Calculated properties

YTaGe in P4/nmm by DFT-PBEsol => formation energy from the elements -0.65 eV atom⁻¹